DFT results

H<sub>4</sub>NF-I (at 3 GPa) was studied in LDA, where its theoretical smallest direct gap equals 6.619 eV.
Within r2SCAN, Cs3TaS2Se2 (Fmm2) (ε_biax = +1% in the (001) plane) is found to have a theoretical smallest direct gap of 2.878 eV.